Crystal, Method, Remark, Defect segregation energy with respect to bulk NiSi (negative = bound) [eV]
diffusion of the pair of substitutional Zn and a vacancy on Si sites along the (110) twin boundary in MnP-type NiSi, DFT (r2SCAN), not checked against measurements, -0.91